DFT results

Task: estimate the DFT-r2SCAN result for Pt5AuP in P4/mmm.
Answer: mass density 18.26 g/cc, average nearest-neighbor distance 2.520 angstrom, unit-cell edge length a 3.908 angstrom, unit-cell edge length c 7.165 angstrom and average nearest-neighbor distance at the 12-coordinate Au site 2.859 angstrom